{"formula": "monoclinic HfO2", "sg": "No. 14", "case": "hydrogen–carbon complex (H_i–C_O), charge +3, on the O site with 3 Hf at 2.04 to 2.14 Å, atom: Hf with 6 O at 2.04 to 2.17 Å and 1 C at 2.35 Å, 2.2 Å from the defect", "xc": "PBEsol ΔSCF on r2SCAN geometries", "remark": "such values missed their lab check, which had only other elements; the frozen core may make Hf's shifts 10 to 20% too large", "ΔBE(Hf 4f) vs. defect-free bulk [eV]": 0.67}
{"formula": "hafnium zirconium oxide HfZrO4", "sg": "No. 7", "case": "vacancy–yttrium complex (V_O–Y_Zr), polar orthorhombic phase, Hf and Zr in alternate (001) planes, charge +1, on the O site with 2 Zr at 2.04 to 2.16 Å and 1 Hf at 2.13 Å, atom: Hf with 6 O at 2.02 to 2.16 Å, 2.4 Å from the defect", "xc": "HSE06 ΔSCF on r2SCAN geometries", "remark": "such values missed their lab check, which had only other elements; the frozen core may make Hf's shifts 10 to 20% too large", "ΔBE(Hf 4f) vs. defect-free bulk [eV]": 0.25}